First-principles data

r2SCAN meta-GGA gives the PbTi₂O₅(001) surface (Pmmn) (outermost layer Pb, subsurface 2 O and 2 Ti, from the bulk band edges) an electron affinity χ of 2.09 eV.